When the reaction TiCl4(g) + 4 SiH3N(CH3)2(g) → TiSi2(s) + 4 CH3NCH2(g) + 2 SiCl2(g) + 8 H2(g), per TiCl4 consumed is calculated with rev-vdW-DF2 (remark: this method missed its lab check, putting depositions too far uphill), the electronic reaction energy is 8.26 eV, the reaction free energy with each gas at 1 bar (200 °C) is 1.79 eV, the reaction free energy with each gas at 1 bar (300 °C) is 0.66 eV and the reaction free energy with each gas at 1 bar (400 °C) is -0.49 eV.
When CCCC(CF)O(ads) on Al-terminated CuAl2(001), θ phase is calculated with optB88-vdW//rev-vdW-DF2 (remark: the same calculation in rev-vdW-DF2 missed its lab check; the surface itself rearranges), the formation energy (against CH4(g), H2O(g), HF(g) and H2(g)) is 7.92 eV.
When a shorted capacitor of tetragonal (P4mm) KNbO3 (001) between Ni-ended NiAl(001) electrodes (17 cation planes thick, ending in NbO2, CsCl-type NiAl strained to fit the film, abrupt single-domain model) is calculated with RPBE on r²SCAN+rVV10 geometries (remark: the same calculation in HSE06 missed its lab check; sensitive to the k-mesh; carriers spilled into the film in r2SCAN+rVV10, so barriers and fields reflect a pinned band edge, not the interface), the electron barrier (interface that the polarization points away from) is -0.08 eV, the electron barrier (interface that the polarization points toward) is -0.44 eV, the hole barrier (interface that the polarization points away from) is 1.72 eV and the hole barrier (interface that the polarization points toward) is 2.08 eV.
When the reaction Zn(C2H5)2(g) → ZnC2H5* + C2H5* (dissociative adsorption; ZnC2H5 goes to the N atom and C2H5 to the Ga atom) at two top atoms that surface each other across a trough (bare Ga and bare N) on clean GaN(10-10) (1.32 nm² cell) is calculated with RPBE//r²SCAN+rVV10 (remark: not checked against measurements), the reaction energy (from the separated reactants to the product) is -0.74 eV.
We ran HSE06 ΔSCF on an O atom (bonded to 2 Si at 1.60 to 1.67 Å with an angle of 137°; 1.6 Å from the defect's centre; 0.2 Å into the Si from the Si/SiO2 interface at the channel's upper face) at a Si dangling bond (backed by two Si and one O) (charge +1; 1.0 Å into the Si from the Si/SiO2 interface at the channel's upper face) in a stack of Al-doped HfO2/SiO2 gate stack on Si(001) (remark: atoms' shifts narrowly missed their lab check; one small model of the interface) and found that its core-level O 1s binding-energy shift (relative to the same atom without the defect) is 0.85 eV.
We ran rev-vdW-DF2 on Cu substituting for Mo in free-standing monolayer 2H-MoTe2 and found that its most stable charge with Fermi level in mid gap is 0.00 e.
We ran RPBE//rev-vdW-DF2 on Al(C2H5)(acetylacetonate) adsorbed on Al/Ni-terminated NiAl(110) (acac: acetylacetonate) (remark: the same calculation in rev-vdW-DF2 missed its lab check) and found that its formation energy (against Al(s), CH4(g), H2O(g) and H2(g)) is 5.93 eV.
When the reaction Si-CH3 + H2 → Si-H + CH4 of one molecule with one Si-CH3 bond in non-crystalline SiCN hydrogenated to 39 at.% H (cell formula Si36N22C28H54) (avg. over 3 typical bond sites) is calculated with rev-vdW-DF2 on r²SCAN+rVV10 geometries (remark: the same calculation in r2SCAN+rVV10 missed its lab check on reaction energies; the glass is a bond-switching model), the reaction energy (from the free gas and the empty glass, with the by-product removed to the gas, negative if favourable) is -0.19 eV.
We ran ωB97M-V/SMD//B3LYP-D4 with 12 explicit outer waters on [Ru(NH3)6]²⁺(aq) (octahedral, S = 0) and found that its total intrinsic atomic orbital charge on the outer waters is 0.14 e.
We ran r²SCAN+rVV10 on the reaction Cl(g) → Cl(surface) on half-monolayer (2×1)-O structure on Mo(110), with O in threefold-coordinated hollows, after adsorbing Cl at an areal density of 7.2 × 10¹⁴ cm⁻² (surface area of 1.12 nm² per cell) (remark: this method missed its lab check; a rebuilt layer, which a real surface needn't reach) and found that its mean reaction energy (from zero up to this coverage) is -3.48 eV.
When layer of O adatoms on the (10-15) surface of Ru (in-plane cell area 1.35 nm²) is calculated with optB88-vdW//rev-vdW-DF2, the mean formation energy per adsorbate (14.8 per nm², against O2(g)) is -2.22 eV and the mean formation energy per adsorbate (17.7 per nm², against O2(g)) is -2.06 eV.
We ran r²SCAN+rVV10 on the band of the antisymmetric Si-O stretch of O bonded to two Si (one mode per cell) at the reacting site after the step O-H* + Si(nPr)(OMe)3 → O-Si(nPr)(OMe)2* + MeOH on amorphous SiO2 with a surface OH density of 4.1 nm⁻² (in-plane cell area of 1.5 nm²) (remark: not checked against measurements; one small patch, and a learned potential made the glass; the product may have lower forms) and found that its infrared intensity (per cell, field normal to the surface) is 160 km/mol.
We ran PBE0-D3(BJ)/SMD//B3LYP-D4 on the aqueous reaction with reactants SiHF(GeH3)2 and H2O and products SiF(OH)(GeH3)2 and H2 (in pure water, 1 M undissociated molecules, continuum solvation only) (remark: checked against only a few measurements) and found that its Gibbs energy of reaction at 25 °C is -69.0 kJ/mol.
We ran DFT (r2SCAN) on an In atom (bonded to 6 O; 2.57 Å from the defect) at interstitial H (charge -1; as H on metal; nearest metals In at 1.8 Å, In at 2.2 Å, Ga at 2.3 Å, In at 2.6 Å and Ga at 3.5 Å) in amorphous In-Ga oxide (In:Ga = 2:1) (remark: not checked against measurements; a learned potential made the glass; usually not the lowest form at this charge; without the cell's charged background, about 0.2 eV higher per unit of positive charge; with the core hole its sign may differ) and found that its initial-state In 1s binding-energy shift (relative to its element's mean in the defect-free film) is 0.62 eV and its initial-state In 1s binding-energy shift (relative to the same atom without the defect) is 0.24 eV.
We ran transition-state theory on optB88-vdW//r²SCAN+rVV10 on the reaction MoCl5 → MoCl4* + Cl* (opening one of the surface's Si-N bonds) on non-crystalline Si3N4 with areal densities of 4.3 F and 4.3 NH per square nanometre (1.16 nm² surface unit cell, gas-phase pressure of 10 Pa) (remark: r2SCAN+rVV10 missed its lab check on sticking probabilities; its edge-sharing tetrahedra may be unusually reactive; one patch of a glass that a learned potential made; the product can fall back, so it assumes a further step that takes 1 s; the slab has a lower form; with estimated vibrations) and found that its log10 of the net rate per site in s⁻¹, ignoring competing reactions (150 °C) is -2.1, its log10 of the net rate per site in s⁻¹, ignoring competing reactions (250 °C) is -4.3, its log10 of the net rate per site in s⁻¹, ignoring competing reactions (350 °C) is -5.8 and its log10 of the net rate per site in s⁻¹, ignoring competing reactions (450 °C) is -6.9.
We ran r²SCAN-D4//ωB97X-D3(BJ) on gaseous AlH2(iPr) (name: dihydrido(isopropyl)aluminium) (remark: this method's mean absolute error is over its lab check's limit) and found that its vertical ionization energy is 9.03 eV.